| Formula | Symmetry | Case | Functional | Result | measured |
|---|---|---|---|---|---|
| Co3NbO8 | Cc | - | r2SCAN+U | bulk modulus 142 GPa | - |
| Y4MgRh2Cu | P4/mmm | - | r2SCAN meta-GGA | mean Bader charge (Y) 1.47 e; mean Bader charge (Mg) 0.80 e; mean Bader charge (Rh) -2.75 e; mean Bader charge (Cu) -1.18 e | - |
| SrBiCuS3 | Cmcm | - | r2SCAN+SOC | valence spin splitting 0.00 meV; valence spin splitting coefficient α 0.00 eV Å; conduction spin splitting 0.00 meV; conduction spin splitting coefficient α 0.00 eV Å | - |
| UIClF | R3m | - | HSE06 hybrid DFT | computed least direct gap 2.67 eV | - |
| LiCeZrS4 | Imma | - | HSE06 hybrid DFT | computed least direct gap 1.75 eV | - |
| SrRh(PO4)2 | C2/m | - | r2SCAN meta-GGA | bulk modulus 79 GPa | - |
| SrAu2Bi2 | I4/mmm | - | r2SCAN+rVV10 | states at the Fermi level 0.36 per eV per atom | - |
| Pt4In | I4/m | - | r2SCAN meta-GGA | mean Bader charge (Pt) -0.28 e; mean Bader charge (In) 1.11 e | - |
| Bi2O3 (bismuth oxide) | Pbcn | - | r2SCAN meta-GGA | field gradient Vzz (Bi) -61.7 ×10²¹ V/m²; field gradient's asymmetry (Bi) 0.27; quadrupole coupling size (Bi) 629 MHz; highest NQR line (Bi) 104 MHz | - |
| La4GeBi2Se | P2/m | - | r2SCAN+rVV10 | resistivity times mean free path along worst axis 133 ×10⁻¹⁶ Ω m² | - |
| La4SbTe3 | I4/mmm | - | r2SCAN+rVV10 | resistivity times mean free path along worst axis 21.0 ×10⁻¹⁶ Ω m² | - |
| Ni7Si8 | P2/m | - | r2SCAN meta-GGA | nearest neighbours (Ni–Si) 2.28 Å; nearest neighbours (Ni–Ni) 2.35 Å | - |
| RbTl2Cu2Br7 | R32 | - | r2SCAN+rVV10 | net magnetic moment 0.17 μB per atom | - |
| Rb2Cd2InCl7 | I4/mmm | - | r2SCAN+rVV10 | computed band gap 2.98 eV | - |
| NASICON-type CsHf2(PO4)3 | - | - | r2SCAN meta-GGA | electron mass (in the ab plane) 2.7 m_e; electron mass (along c) 3.5 m_e | - |
| BaPdBi | P63/mmc | - | r2SCAN+rVV10 | unscreened plasma energy of free electrons 3.96 eV; least unscreened plasma energy over polarisations 1.06 eV; lowest plasmon 2.73 eV; width of clear window above plasmon 0.00 eV; plasmonic quality −ε1/ε2 at 633 nm 0.06; sunlight absorbed by an opaque piece 51 % | - |
| ScMgIrPt | P4mm | - | r2SCAN meta-GGA | colour CIELAB (L*) 83; colour CIELAB (a*) 0.00; colour CIELAB (b*) 13; colour CIELAB (C*) 13 | - |
| Ba2Pd3P | Pmm2 | - | r2SCAN meta-GGA | nearest neighbours (Pd–P) 2.35 Å; nearest neighbours (Pd–Pd) 2.67 Å; nearest neighbours (Ba–Pd) 3.28 Å | - |
| Ru5CuSi4 | P4/mmm | 99Ru Mössbauer resonance | r2SCAN meta-GGA | mean isomer shift against Ru metal -0.42 mm/s | - |
| CsPaV2O7 | P4/mmm | - | HSE06 hybrid DFT | computed band gap 2.19 eV | - |
| Ag3ZnF7 | Cm | - | r2SCAN meta-GGA | electrons per atom (filled shells, Ag 4d) 9.5; band centre from the valence band top (filled shells, Ag 4d) -2.07 eV; electrons per atom (filled shells, Zn 3d) 10; band centre from the valence band top (filled shells, Zn 3d) -4.17 eV; electrons per atom (filled shells, F 2p) 5.7; band centre from the valence band top (filled shells, F 2p) -3.79 eV | - |
| MgHfWO6 | P42nm | - | r2SCAN shifted to the HSE06 gap | onset of direct absorption at 1 per μm 4.44 eV; computed onset above band gap 0.47 eV; onset of direct absorption at 10 per μm 4.52 eV; direct absorption at 589 nm 0.00 per μm; efficiency of an ideal solar cell 0.5 μm thick by direct absorption 0.0 % | - |
| NaBaPO4 | P3m1 | - | r2SCAN meta-GGA | energy above hull 0.0 meV/atom; cohesive energy 5.41 eV/atom; density 4.29 g/cm³ | NaBaPO4 (phase not stated): density 4.27 g/cm³ (Eu-doped) |
| BaSrZrO4 | I4mm | - | r2SCAN meta-GGA | electron density of states mass 1.4 m_e; effective density of conduction states at 300 K 4.1e+19 per cm³; distance to the next conduction band 0.60 eV; hole mass 2.7 m_e; hole density of states mass 6.9 m_e; effective density of valence states at 300 K 4.5e+20 per cm³ | - |